Calculated properties

| crystal | space group | method | density of states within about 0.4 eV of the Fermi level [states/eV per atom] |
|---|---|---|---|
| TiCr2 | Fd-3m | DFT-PBEsol | 0.664 |